N interstitial in a TiN(111)/monoclinic HfO2(001)/TiN(111) stack, 1.4 Å from the outermost electrode layer at interface 1, areal density 6.3×10¹³ cm⁻² by LAK (remark: one site in one model) -> number of electrons transferred from the defect to the electrode (Bader) -0.83, qB(N), the net Bader charge -1.91 e
Hf-site Ti in the TiN(111)/o-phase Hf0.5Zr0.5O2/TiN(111) capacitor enriched in O by 5.6 atoms/nm², sheet concentration 6.3×10¹³/cm², in orthorhombic Hf0.5Zr0.5O2 at a position bonded to 7 oxygen atoms, 7.7 Å off the electrode's outermost atomic layer at interface 1 by LAK (remark: one site in one model; a level is partly filled, so the charge isn't a whole one) -> number of electrons transferred from the defect to the electrode (Bader) -0.38, qB(Ti), the net Bader charge 2.07 e
F on O's site in a stack of amorphous ZrO2 between TiN(001) electrodes with 5.2 more O per nm², 1.9 Å from the electrode's outer plane at interface 1, at a site bonded to 1 Ti + 2 Zr, 8.6×10¹³ per cm² by r2SCAN (remark: one site in one model) -> number of electrons transferred from the defect to the electrode (Bader) 0.34, shortest bond length of the F atom, to Ti 2.1 angstrom, qB(F), the net Bader charge -0.80 e